Computed values

## zirconium tantalum carbide ZrTaC (P2/m)
DFT-HSE06 results
calculated electronic band gap: 0.00 eV

## Pt2Te2Se5S3 (P1)
r2SCAN+D3(BJ) results
calculated electronic band gap: 0.00 eV

## NaGeBiTe3 (P3m1)
DFT-r2SCAN results
calculated electronic band gap: 1.21 eV

## intermetallic CaMg4La5(110) (P4/mmm), 11.1 Å slab
r2SCAN+SOC results
calculated electronic band gap: 0.00 eV

## B2PSb (R3m)
DFT-HSE06 results
calculated electronic band gap: 0.90 eV

## intermetallic LaAgInGa (F-43m)
DFT-HSE06 results
calculated electronic band gap: 0.00 eV

## intermetallic TiPd7Cu4(10-10) (P-3m1), 7.4 Å slab
DFT-PBEsol results
calculated electronic band gap: 0.00 eV

## calcium lead iodide Ca2PbI6 (P-31m), two-dimensional structure, number of layers: 3
HSE06+D3 results
calculated electronic band gap: 4.14 eV

## Rb5AgO2S (P4/mmm)
DFT-PBEsol results
calculated electronic band gap: 1.38 eV

## calcium copper fluoride Ca2CuF8 (C2/m), (100) face, 8.9 Å slab
PBEsol+D3(BJ) results
calculated electronic band gap: 0.40 eV

## intermetallic Mg4CuIn(010) (C2/c), 12.4 Å slab
GAM results
calculated electronic band gap: 0.00 eV

## TaMo2CN2 (P-6m2)
GAM results
calculated electronic band gap: 0.00 eV

## intermetallic Pt3Cu4(11-20) (R3m), 6.7 Å slab
DFT-HSE06 results
calculated electronic band gap: 0.00 eV

## NaBC (P63/mmc)
DFT-r2SCAN results
calculated electronic band gap: 1.34 eV

## lanthanum yttrium oxide LaYO3 (R-3), (10-11) face, 9.8 Å slab
DFT-HSE06 results
calculated electronic band gap: 3.93 eV

## lithium manganese copper oxide Li14MnCuO9 (P3)
DFT-HSE06 results
remark: doubtful
calculated electronic band gap: 0.31 eV